crystal & symmetry & theory & density of states N(E) averaged over approximately E_F ± 0.2 eV [states/eV per atom] \\
\hline
YFe2Si2 & I4/mmm, #139 & LAK & 0.780 \\